{"compound": "Bi₂Sb₄Te₉", "space_group": "P3m1", "system": "neutral missing Te atom (site 3 of 9), 45-atom supercell, elemental reference states", "method": "rVV10", "formation energy [eV]": 1.62}
{"compound": "BaSr2Ti3O9", "space_group": "P4/mmm", "system": "neutral O vacancy (site 4 of 4), 30-atom cell, from the pure elements", "method": "r2SCAN meta-GGA", "remark": "doubtful: the cell's symmetry or starting geometry may have kept it from a lower structure", "formation energy [eV]": 5.84}
{"compound": "Sc3Pd12Sb", "space_group": "P4/mmm", "system": "neutral Sc vacancy (site 1 of 2), 32-atom cell, from the pure elements", "method": "r2SCAN meta-GGA", "formation energy [eV]": 5.10}
{"compound": "CuAu-ordered Ga₂AsSb", "system": "neutral As-on-Ga antisite, 32-atom supercell, elemental reference states", "method": "GGA-PBEsol", "formation energy [eV]": 1.49}
{"compound": "Ta2PdC", "space_group": "R-3m", "system": "neutral Pd vacancy, 28-atom cell, from the pure elements", "method": "r2SCAN+SOC", "remark": "doubtful: it includes the strain energy of another functional's geometry", "formation energy [eV]": 2.57}
{"compound": "La₄Zn₃Bi₈", "space_group": "Fmm2", "system": "neutral Zn-on-Bi antisite (site 2 of 3), 30-atom supercell, elemental reference states", "method": "GGA-PBEsol", "remark": "doubtful", "formation energy [eV]": 1.37}
{"compound": "PdNi2Si2", "space_group": "P4/mbm", "system": "neutral Pd-on-Ni antisite, 30-atom cell, from the pure elements", "method": "r2SCAN meta-GGA", "formation energy [eV]": 0.30}
{"compound": "Mn₂FeSi", "space_group": "I4/mmm", "system": "neutral missing Si atom, 32-atom supercell, elemental reference states", "method": "PET-OMat-S (machine-learned potential)", "formation energy [eV]": 3.87}
{"compound": "Pd3Sb2S2", "space_group": "I213", "system": "neutral S vacancy, 28-atom cell, from the pure elements", "method": "GGA-PBEsol", "formation energy [eV]": 1.22}
{"compound": "Cs2PbPdCl6", "space_group": "Fm-3m", "system": "neutral O interstitial, 40-atom cell, from the pure elements", "method": "SevenNet-0 (machine-learned potential)", "formation energy [eV]": 0.82}
{"compound": "YRhPtSi2", "space_group": "P4/nmm", "system": "neutral Pt-on-Y antisite, 40-atom cell, from the pure elements", "method": "r2SCAN+SOC", "formation energy [eV]": 4.10}
{"compound": "TaNb₁₄Rh", "space_group": "P4/mmm", "system": "neutral missing Nb atom (site 2 of 5), 32-atom supercell, elemental reference states", "method": "GGA-PBEsol", "formation energy [eV]": 2.36}
{"compound": "K₃Ta₂FeO₉", "space_group": "P3̄m1", "system": "neutral missing K atom (site 2 of 2), 30-atom supercell, elemental reference states", "method": "GGA-PBEsol", "formation energy [eV]": 4.26}
{"compound": "ScHf3Pt12", "space_group": "P4/mmm", "system": "neutral Pt vacancy (site 2 of 5), 32-atom cell, from the pure elements", "method": "r2SCAN meta-GGA", "formation energy [eV]": 2.41}
{"compound": "Mg2Rh2Zn", "space_group": "P4/mbm", "system": "neutral Mg interstitial, 40-atom cell, from the pure elements", "method": "DFT-LDA", "remark": "doubtful: it includes the strain energy of another functional's geometry", "formation energy [eV]": -0.55}
{"compound": "Fr₂MoCl₆", "space_group": "Fm3̄m", "system": "neutral missing Mo atom, 36-atom supercell, elemental reference states", "method": "GGA-PBEsol", "formation energy [eV]": 6.51}
{"compound": "PtPd₃Ga₄", "space_group": "R3", "system": "neutral missing Pt atom, 32-atom supercell, elemental reference states", "method": "PET-OMat-S (machine-learned potential)", "formation energy [eV]": 1.75}
{"compound": "RuCuAl₄", "space_group": "P4/mmm", "system": "neutral missing Cu atom, in-plane strain: +0.75% biaxial, plane: (001), cell size: 24 atoms, μi = μi(pure element)", "method": "GGA-PBEsol", "remark": "doubtful", "formation energy [eV]": 1.00}
{"compound": "Pd2Te3Se", "space_group": "P21", "system": "neutral Pd vacancy (next to 1 Se and 5 Te), 24-atom cell, from the pure elements", "method": "rVV10", "remark": "doubtful", "formation energy [eV]": 0.91}
{"compound": "Cd₅B₃O₉Cl", "space_group": "Cm", "system": "neutral native Cd interstitial, 36-atom supercell, elemental reference states", "method": "HSE06 hybrid DFT", "remark": "doubtful: it includes the strain energy of another functional's geometry", "formation energy [eV]": 4.28}
{"compound": "Y4O", "space_group": "Pm-3m", "system": "neutral O vacancy, 35-atom cell, Y-rich", "method": "HSE06 hybrid DFT", "remark": "doubtful: it includes the strain energy of another functional's geometry", "formation energy [eV]": -0.30}
{"compound": "Ba₂Au₂Al₆Si₃", "space_group": "I4mm", "system": "neutral missing Al atom (5-fold site), 26-atom supercell, elemental reference states", "method": "r2SCAN+SOC", "remark": "doubtful: it includes the strain energy of another functional's geometry", "formation energy [eV]": 0.98}
{"compound": "Ta2Sn3Se10", "space_group": "P-3m1", "system": "neutral Ta-on-Sn antisite (site 2 of 2), 45-atom cell, from the pure elements", "method": "rVV10", "formation energy [eV]": -1.25}
{"compound": "Ta₃Au₂", "space_group": "I4/mmm", "system": "neutral missing Au atom, 25-atom host supercell, Ta-rich regime", "method": "BEEF-vdW", "remark": "doubtful: it includes the strain energy of another functional's geometry", "formation energy [eV]": 1.26}
{"compound": "Rb₂PdCl₃I", "space_group": "Amm2", "system": "neutral missing Rb atom, 28-atom supercell, elemental reference states", "method": "r2SCAN meta-GGA", "formation energy [eV]": 4.54}
{"compound": "In3AlPSb3", "space_group": "Pmm2", "system": "neutral Sb-on-In antisite (site 3 of 3), 32-atom cell, from the pure elements", "method": "DFT-LDA", "remark": "doubtful: it includes the strain energy of another functional's geometry", "formation energy [eV]": 1.46}
{"compound": "BaRhIrSn2", "space_group": "P4/nmm", "system": "neutral Ir-on-Rh antisite, 30-atom cell, from the pure elements", "method": "MS-PBEl", "remark": "doubtful: it includes the strain energy of another functional's geometry", "formation energy [eV]": 0.61}
{"compound": "CsPbBiCl₆", "space_group": "P312", "system": "neutral native Cl interstitial, 27-atom supercell, elemental reference states", "method": "GGA-PBEsol", "formation energy [eV]": 0.34}
{"compound": "In₄GaAs₄Sb", "space_group": "Imm2", "system": "neutral missing As atom (site 2 of 4), 30-atom supercell, elemental reference states", "method": "r2SCAN+D4", "remark": "doubtful: it includes the strain energy of another functional's geometry", "formation energy [eV]": 2.96}
{"compound": "Y₂TiPt₃Al₄", "space_group": "P4̄m2", "system": "neutral Ti-on-Al antisite (site 1 of 3), 30-atom supercell, elemental reference states", "method": "PET-MAD-S 1.6 (machine-learned potential)", "formation energy [eV]": 0.72}
{"compound": "BaMg2Au2", "space_group": "I4/mmm", "system": "neutral Au vacancy, 25-atom cell, from the pure elements", "method": "GGA-PBEsol", "formation energy [eV]": 1.63}
{"compound": "CoAgCu₅", "space_group": "I4mm", "system": "neutral missing Ag atom, 35-atom supercell, elemental reference states", "method": "PET-OMat-S (machine-learned potential)", "formation energy [eV]": 0.11}